First-principles data

1. Pd2CuH2 in I4/mmm, element: Pd: a learned potential, harmonic, on a structure that the potential relaxed and DFT didn't MLIP-predicted lowest ω_opt(Γ) (< 0 if imaginary) 99 cm⁻¹, ω_max(Γ) (MLIP, no LO-TO splitting) 704 cm⁻¹, MLIP-predicted frequency of the softest cell-doubling mode (negative for an unstable mode) 59 cm⁻¹, imaginary soft-mode frequency from an ML potential (most negative value, 0 if none) 0 cm⁻¹, maximum phonon frequency (machine-learning potential) 737 cm⁻¹, MLIP-predicted mean phonon wavenumber 309 cm⁻¹
2. MgGa in Pm-3m: a learned potential, harmonic, on a structure that the potential relaxed and DFT didn't MLIP-predicted lowest ω_opt(Γ) (< 0 if imaginary) 200 cm⁻¹, ω_max(Γ) (MLIP, no LO-TO splitting) 200 cm⁻¹, MLIP-predicted frequency of the softest cell-doubling mode (negative for an unstable mode) -12 cm⁻¹, imaginary soft-mode frequency from an ML potential (most negative value, 0 if none) -13 cm⁻¹, maximum phonon frequency (machine-learning potential) 238 cm⁻¹
3. sodium tetrafluoroaluminate in Pnma: a learned potential, harmonic, on a structure that the potential relaxed and DFT didn't MLIP-predicted lowest ω_opt(Γ) (< 0 if imaginary) 62 cm⁻¹, ω_max(Γ) (MLIP, no LO-TO splitting) 740 cm⁻¹, MLIP-predicted frequency of the softest cell-doubling mode (negative for an unstable mode) 29 cm⁻¹, imaginary soft-mode frequency from an ML potential (most negative value, 0 if none) 0 cm⁻¹, maximum phonon frequency (machine-learning potential) 783 cm⁻¹, MLIP-predicted mean phonon wavenumber 334 cm⁻¹
4. RbCu3Se2 in R-3m, element: Cu: PET-OMAD, harmonic (on a structure that the potential relaxed and DFT didn't) MLIP-predicted lowest ω_opt(Γ) (< 0 if imaginary) 48 cm⁻¹, ω_max(Γ) (MLIP, no LO-TO splitting) 339 cm⁻¹, MLIP-predicted frequency of the softest cell-doubling mode (negative for an unstable mode) 30 cm⁻¹, imaginary soft-mode frequency from an ML potential (most negative value, 0 if none) 0 cm⁻¹, maximum phonon frequency (machine-learning potential) 343 cm⁻¹, MLIP-predicted mean phonon wavenumber 131 cm⁻¹
5. KAg2P4 in I4/mmm, element: K: a learned potential, harmonic, on a structure that the potential relaxed and DFT didn't MLIP-predicted lowest ω_opt(Γ) (< 0 if imaginary) 58 cm⁻¹, ω_max(Γ) (MLIP, no LO-TO splitting) 506 cm⁻¹, MLIP-predicted frequency of the softest cell-doubling mode (negative for an unstable mode) 46 cm⁻¹, imaginary soft-mode frequency from an ML potential (most negative value, 0 if none) 0 cm⁻¹, maximum phonon frequency (machine-learning potential) 506 cm⁻¹, MLIP-predicted mean phonon wavenumber 202 cm⁻¹
6. KCd4As3 in P4/mmm, element: K: PET-MAD, harmonic (on a structure that the potential relaxed and DFT didn't) MLIP-predicted lowest ω_opt(Γ) (< 0 if imaginary) 40 cm⁻¹, ω_max(Γ) (MLIP, no LO-TO splitting) 179 cm⁻¹, MLIP-predicted frequency of the softest cell-doubling mode (negative for an unstable mode) 9 cm⁻¹, imaginary soft-mode frequency from an ML potential (most negative value, 0 if none) 0 cm⁻¹, maximum phonon frequency (machine-learning potential) 191 cm⁻¹, MLIP-predicted mean phonon wavenumber 101 cm⁻¹
7. NaCa2N in P-3m1: a learned potential, harmonic, on a structure that the potential relaxed and DFT didn't MLIP-predicted lowest ω_opt(Γ) (< 0 if imaginary) 39 cm⁻¹, ω_max(Γ) (MLIP, no LO-TO splitting) 385 cm⁻¹, MLIP-predicted frequency of the softest cell-doubling mode (negative for an unstable mode) 18 cm⁻¹, imaginary soft-mode frequency from an ML potential (most negative value, 0 if none) 0 cm⁻¹, maximum phonon frequency (machine-learning potential) 473 cm⁻¹, MLIP-predicted mean phonon wavenumber 212 cm⁻¹
8. Mo4O11Br2 in C2: a learned potential, harmonic, on a structure that the potential relaxed and DFT didn't MLIP-predicted lowest ω_opt(Γ) (< 0 if imaginary) 39 cm⁻¹, ω_max(Γ) (MLIP, no LO-TO splitting) 963 cm⁻¹, MLIP-predicted frequency of the softest cell-doubling mode (negative for an unstable mode) -51 cm⁻¹, imaginary soft-mode frequency from an ML potential (most negative value, 0 if none) -51 cm⁻¹, maximum phonon frequency (machine-learning potential) 1051 cm⁻¹